Simulation summary

* Ca3Ag3As2P (P3): AM05 (remark: doubtful: it includes the strain energy of another functional's geometry) energy relative to the P-62m order -1.923 meV/atom